DFT results

formula	space group	case	method	remark	result
bare amorphous Al2O3	-	reaction MoO2Cl2 → MoO2Cl* + Cl* at a full inhibitor layer of (dimethylamino)trimethylsilane (bound by SiMe3(NMe2) → SiC4H12N* + CH3*; 0.9 per nm²), 1.11 nm² cell	r2SCAN+rVV10	one patch of a glass that a learned potential made	Bader charge of the reacting O atom at the transition state -1.48 e; Bader charge of the reacting Al atom at the transition state 2.57 e; Bader charge of the reacting Mo atom at the transition state 2.68 e; Bader charge of the reacting Cl atom at the transition state -0.81 e
gaseous In(NH2)	-	name: amidoindium	ωB97X-D3(BJ)	-	zero-point energy 0.623 eV
bare tungsten(110)	-	reaction Hf(NO3)4 → HfN4O12* (with its ring open) at a full inhibitor layer of bis(dimethylamino)dimethylsilane (bound by SiMe2(NMe2)2 → SiC4H12N* + C2H6N*; 1.3 per nm²), 1.48 nm² cell	optB88-vdW//r2SCAN+rVV10	not checked against measurements; a product has no bond to the surface, and might desorb; other bonds change too	reaction energy (from the separated reactants to the adsorbed products) -9.98 eV
a-InGaZnO4 (low density, 4.75 g/cc)	-	O atom (bonded to 2 In, 1 Ga and 1 Zn; 3.91 Å from the defect) at interstitial H (charge +1; as a hydroxyl; nearest metals In at 2.6 Å, In at 2.6 Å, In at 3.0 Å, Ga at 3.0 Å and Zn at 3.3 Å)	HSE06 on r2SCAN geometries	such values missed their lab check; a learned potential made the glass	quadrupole coupling C_Q of ¹⁷O -3.05 MHz
dried amorphous SiO2, with strained, exposed Si and 1.4 free OH per nm²	-	Si atom (in SiH3; bonded to 3 H, and to O of the surface) of reacted trisilylamine (split into H6NSi2 (on Si) and SiH3 (on O)), coverage 0.69 per nm²	r2SCAN on r2SCAN+rVV10 geometries	one small patch, and a learned potential made the glass; the surface is metastable, as it has a lower form; other products may be lower	Bader charge of Si (ground state) 2.79 e; Bader charge of Si (with the core hole, counting its charge) 2.18 e; adsorbate's gain of Bader electrons with the core hole (which overstates the charge transfer) 0.26
hexagonal boron nitride	-	Cl replacing N	HSE06 hybrid DFT	-	distance from the Cl atom to its nearest neighbour, B (charge -2) 1.85 Å; displacement of the Cl atom from the lattice site (charge -2) 1.97 Å
RuSi (ruthenium monosilicide)	Pm-3m	H diffusing interstitially, no tunneling	r2SCAN + harmonic transition-state theory	not checked against measurements; rough, as the barrier is comparable to kT; most of the impurity would be trapped at vacancies, so a measured diffusivity would be lower	log10 of the diffusivity in m²/s (100 °C) -8.5; log10 of the diffusivity in m²/s (400 °C) -7.7; log10 of the diffusivity in m²/s (800 °C) -7.4; activation energy of diffusion (Arrhenius slope at 400 °C) 0.13 eV; log10 of the diffusion prefactor D0 in m²/s (400 °C) -6.7
the gas-phase reaction TeMe(SiMe3) → TeMe + SiMe3	-	-	PBE0-D3(BJ)	-	Te-Si distance to the leaving ligand in the reactant 2.508 Å; total Wiberg-Mayer bond order to the leaving ligand 0.96; relaxed force constant of the bond that breaks 157 N/m; Bader charge on the leaving ligand in the reactant 0.51 e; electronic dissociation energy to unrelaxed fragments 304 kJ/mol
Si52N56H16 model of Si-rich a-SiN:H with 13% hydrogen content	-	reaction Si-N + H2 → Si-H + H-N of one molecule with one Si-N bond, at one 1.79 Å bond picked for a low product, with the attacked Si bonded to 3 N and 1 Si, and the leaving N to 3 Si at angles of 111° and 128° to the bond, at the transition state	r2SCAN+rVV10	the glass is a bond-switching model	imaginary wavenumber with the rest of the glass held still 1216 cm-1; distance from the attacked Si to the leaving N 1.98 Å; distance from the attacked Si to the molecule's attacking H 1.85 Å; distance from the molecule's attacking H to the transferred H 1.11 Å; distance from the leaving N to the transferred H 1.21 Å
aqueous [Ru(CH3N5)(OH)(H2O)4]²⁺ ion	-	octahedral, doublet, ligand bound by 1 ring N, protonated at ring N; ligand, in any protonation state: 5-aminotetrazolate	B3LYP-D4/C-PCM with no outer waters	-	bond length from Ru to the ligand's ring N 2.026 Å; bond length from Ru to hydroxide 1.914 Å; shortest bond length from Ru to water 2.095 Å; longest bond length from Ru to water 2.129 Å
bare ruthenium(0001)	-	MoO2Br2 adsorbed, 1.01 nm² cell	r2SCAN+rVV10	the adsorbed molecule has a nearly broken bond	change in the cell's dipole moment on adsorption (positive if its positive end points outward) 0.15 e Å; change in work function on adsorption -0.32 eV; zero-point correction to the adsorption energy 0.00 eV; harmonic entropy of adsorption (250 °C, 1 bar) -194 J/(mol K)
H out-diffusion at the Rh(111) surface	-	the most weakly bound atom of an adsorbed layer of 10.6 H atoms/nm² (6 per cell), with the others left on the surface, from its most stable site 2.15 to 4.3 Å deep to that up to 2.15 Å deep	r2SCAN+rVV10 on rescaled rev-vdW-DF2 geometries	not checked against measurements; the slab may have a lower magnetic state	overall barrier (without zero-point energy) 0.43 eV
the gas-phase reaction Co(MeCp)(cod) + NH3 → Co(NH2)(cod) + MeCpH	-	cod: 1,5-cyclooctadiene	ωB97M(2)//PBE0-D3(BJ)	not checked against measurements; the saddle lies below the separated products; far from the other functionals; the products need a change of spin; the barrier from the reactants' complex may be much higher	activation enthalpy at 298 K (one step, from separated reactants) 269.3 kJ/mol
C	Fd-3m	Ca on C's site	r2SCAN with HSE06 band edges	not converged with the cell's size; the host's gap may be too narrow	transition level above valence band (-1/-2) 3.96 eV; transition level below conduction band (-1/-2) 1.34 eV
the gas-phase dissociative ionization e⁻ + C5Me5H → C9H13 (SMILES CC1=C(C)C(C)=C(C)[CH]1) + CH3⁺ + 2 e⁻	-	parent molecule: pentamethylcyclopentadiene	ωB97M-V//ωB97X-D3(BJ)	-	thermochemical threshold energy at 0 K 12.61 eV
amorphous ternary oxide containing indium and zinc in a mole ratio of 1 to 5	-	Zn atom (bonded to 4 O; 3.01 Å from the defect) at interstitial H (charge -1; as a hydroxyl; nearest metals Zn at 2.4 Å, Zn at 2.4 Å, Zn at 2.6 Å, Zn at 2.8 Å and Zn at 2.9 Å)	r2SCAN meta-GGA	not checked against measurements; a learned potential made the glass; it may ionize in a larger cell; metals trap two of the electrons, and in HSE06 such forms are almost never as stable as charge +1; includes a lasting rearrangement of the glass; without the cell's charged background, about 0.2 eV higher per unit of positive charge; with the core hole its sign may differ	initial-state Zn 1s binding-energy shift (relative to its element's mean in the defect-free film) -0.18 eV; initial-state Zn 1s binding-energy shift (relative to the same atom without the defect) 0.02 eV
HfF adsorbed on Hf/N-terminated HfN(100)	-	-	optB88-vdW//rev-vdW-DF2	the same calculation in rev-vdW-DF2 missed its lab check; the program warned about an electronic state	formation energy (against Hf(s), HF(g) and H2(g)) -0.93 eV
gaseous ZrCl(OMe)	-	name: chloro(methoxo)zirconium	ωB97M-V//ωB97X-D3(BJ)	not checked against measurements; a ground state's spin is unsure; not a one-electron transition, so may not be a spectrum's first strong band	vertical ionization energy 6.68 eV
surface reaction Al(C2H5)3Br(ads) + TiBr3(ads) → Al(C2H5)2Br(ads) + Ti(C2H5)Br3(ads) on Al-terminated Al3Ti(110)	-	-	optB88-vdW//rev-vdW-DF2	the same calculation in rev-vdW-DF2 missed its lab check; the program warned about an electronic state; the barrier may be too low, as DFT didn't follow the whole path; a reactant or product has no intact minimum	activation barrier from the separately adsorbed reactants 0.38 eV
clean (001) facet of m-HfO2	-	etch step CH2F2(g) → CH2F (on 1 Hf and 1 O) + F (on 2 Hf) (CH2F2 breaking its C-F bond), 1.06 nm² cell	HSE06-D3(BJ)//r2SCAN+rVV10	not checked against measurements; the surface is metastable, as it has a lower form	adsorption energy before reaction (negative if bound) -0.66 eV; reaction energy (from the separated reactants to the product) -3.33 eV
Si0.5Ge0.5(100)-(2×1), with one H on each dimer atom	-	etch step (*Ge)SiF3 + HF(g) → *GeH + SiF4(g) (HF breaking the last Si-Ge back bond; once the site has reacted with 2 HF), at a site where one Si atom starts bonded to F at 1.58, F at 1.59, F at 1.59, Ge at 2.37 Å, 1.22 nm² cell	r2SCAN+rVV10	one random arrangement of the alloy	zero-point correction to the activation barrier (from the adsorbed state) -0.12 eV; zero-point correction to the transition-state energy (relative to the separated reactants) -0.06 eV; zero-point correction to the adsorption energy before reaction 0.06 eV; zero-point correction to the reaction energy (from the separated reactants to the separated products) 0.01 eV
aqueous [SiF4(OH)]⁻ ion	-	trigonal bipyramidal, singlet	B3LYP-D4/C-PCM with no outer waters	-	shortest bond length from Si to F 1.641 Å; longest bond length from Si to F 1.703 Å; bond length from Si to hydroxide 1.662 Å
one Br atom on free-standing monolayer h-BN with a divacancy	-	where it lands	r2SCAN+rVV10	bonds of the sheet break open	distance from the sheet's mid-plane 1.50 Å; Bader charge of Br -0.55 e; magnetic moment in the PAW sphere of Br 0.00 μB; shortest distance from the guest Br to the sheet's B 2.04 Å; largest displacement of an atom of the sheet 0.79 Å; net spin moment 1 μB
TiO2 (anatase, 8 f.u.) with La on 2 of the Ti sites and 2 Li in interstitial positions	-	lowest arrangement found, stress-free, space group P-1, the ideal anatase cell's axes a ≤ b	PBEsol on r2SCAN+rVV10 geometries	not checked against measurements; the anatase cell is partly reconstructed	mean Born effective charge of O along a -3.05 e; mean Born effective charge of O along b -2.81 e; mean Born effective charge of O along c -2.65 e; mean Born effective charge of Li along a 0.76 e; mean Born effective charge of Li along b 0.89 e; mean Born effective charge of Li along c 0.82 e
monoclinic zirconium oxide	P2_1/c	Li replacing Zr, in its lowest form at each charge	DD-r2SCAN	not checked against measurements	lowest principal value of the elastic dipole (positive if it expands the crystal) (charge -1, Fermi level at the valence band top) -7.5 eV; middle principal value of the elastic dipole (positive if it expands the crystal) (charge -1, Fermi level at the valence band top) 0.8 eV; highest principal value of the elastic dipole (positive if it expands the crystal) (charge -1, Fermi level at the valence band top) 10.1 eV
the gas-phase abstraction Ru(cymene)(chd) + OH → Ru(cyclo[C(C(CH3)2)CHCHC(CH3)CHCH])(chd) + H2O	-	chd: 1,3-cyclohexadiene, cymene: p-cymene	r2SCAN-D4//ωB97X-D3(BJ)	the same calculation in ωB97M-V missed its lab check on transition metals' reaction enthalpies	reaction enthalpy at 298 K -137.1 kJ/mol
H3PO4-promoted hydrolytic cleavage of the Si(NH2)2-NH bond (Si–N) in cyclic Si(NH2)2NH(SiH2NH) (a cluster model for silicon nitride) in water	-	3 further explicit waters, etchant at 1 mol/L, associative path	r2SCAN-D4/SMD//B3LYP-D4	this method missed its lab check	Gibbs energy of the product complex relative to the separated reactants (25 °C) -163.2 kJ/mol
(0001)-oriented β-phase Si3N4 with surface densities of 6.0 F/nm² and 6.0 NH/nm², onto which 1.3 HF/nm² have then adsorbed	-	1.50 nm² cell	r2SCAN+rVV10	a rebuilt layer, which a real surface needn't reach	highest occupied level of the slab's upper half (relative to vacuum) -6.33 eV; lowest unoccupied level of the slab's upper half (relative to vacuum) -1.04 eV
an isolated pair of neutral Ne and Sn atoms	-	lowest electronic state found, relative to the separate atoms	scalar-relativistic MP2	not checked against measurements	interaction energy (1.1 Å apart) 55.64 eV; interaction energy (1.2 Å apart) 34.87 eV; interaction energy (1.3 Å apart) 22.05 eV; interaction energy (1.4 Å apart) 14.13 eV; interaction energy (1.5 Å apart) 9.180 eV; interaction energy (1.6 Å apart) 6.055 eV
gas-phase reaction SnH3(NEtMe) → SnH4 + MeN=CHMe	-	-	r2SCAN-D4//PBE0-D3(BJ)	not checked against measurements	reaction enthalpy at 298 K 57.4 kJ/mol
Cl⁻ production by DEA to gas-phase GaClBr2 with GaBr2 as the neutral fragment	-	-	CCSD(T)//ωB97X-D3(BJ)	not checked against measurements	thermochemical threshold energy at 0 K 0.56 eV
water attack in the aqueous phase that breaks the Si–Si bond of Si(OH)2-Si on a (100)-type edge of a ten-atom silicon cage passivated with hydrogen	-	3 further explicit waters, in pure water, direct path with no adduct	LC-ωPBE-D3(BJ)/SMD//B3LYP-D4	this method missed its lab check; the change with temperature is unreliable	log10 of the Eyring rate per bond in s⁻¹ (80 °C, in pure water) -0.6; log10 of the Eyring rate per bond in s⁻¹ (160 °C, in pure water) 0.3